Simulation summary

Crystal	Case	Method	Remark	Nuclear quadrupole coupling constant C_Q of ¹⁷O [MHz]	Electric-field-gradient (EFG) asymmetry η
am-InGaZnO4	O atom (bonded to 2 In and 1 Ga; to 3 In and 1 Ga without the defect; 2.36 Å from the defect) at an O vacancy holding one H (charge +1; as H on metal; the missing O was bonded to 3 In and 1 Ga; nearest metals In at 1.9 Å, In at 2.1 Å, Ga at 2.4 Å, In at 2.4 Å and Ga at 3.3 Å)	r2SCAN meta-GGA	such values missed their lab check; a learned potential made the glass; includes a lasting rearrangement of the glass	5.99	0.19